According to r2SCAN+rVV10, Fm-3m CeO2(111) on Pmn21 Cu2MgSiSe4(010) has an interface separation energy of 0.732 J/m², a shortest interatomic distance across the interface of 1.94 angstrom and a dipole potential step across the interface of -0.357 eV.

According to r2SCAN+rVV10, Zn(0001)/N-ended ε-Fe2N-structured Ta₂N(0001) has a work of interfacial separation per unit area of 0.960 J/m², an adhesion work (no more than twice the surface energy of the metal) of 0.957 J/m² and an interfacial spacing d of 2.35 angstrom.

According to r2SCAN+rVV10, cubic GaAs(110) with an α-GaF₃(101̄4) overlayer has an interface separation energy of 0.772 J/m², a shortest interatomic distance across the interface of 2.00 angstrom and a dipole potential step across the interface of 2.11 eV.

According to r2SCAN+rVV10, Pbcn W2C(101) on C2/c Y2SiO5(10-1) (remark: this method failed a lab check: work of separation) has an interface separation energy of 2.17 J/m².

At the r2SCAN+rVV10 level, I41/amd Sn(100) on Pm-3m ThTe(110), fit 2 shows an interface separation energy of 1.46 J/m², a shortest interatomic distance across the interface of 3.25 angstrom and a Φ(film) − Φ(substrate) of 1.42 eV.

At the r2SCAN+rVV10 level, Fm-3m CaF2(111) on R-3m MgAl2Se4(0001), fit 2 shows an interface separation energy of 0.199 J/m², a shortest interatomic distance across the interface of 3.09 angstrom and a dipole potential step across the interface of 0.126 eV.

According to r2SCAN+rVV10, hexagonal WC(101̄1) with a hexagonal MoN(101̄1) overlayer, coincidence cell 3 has an interface separation energy of 6.48 J/m², a shortest interatomic distance across the interface of 2.10 angstrom and a Φ(film) − Φ(substrate) of -0.316 eV.

At the r2SCAN+rVV10 level, R3m BaTiO3(11-20) on Cmcm KCuO2(110) shows an interface separation energy of 0.491 J/m² and a shortest interatomic distance across the interface of 2.49 angstrom.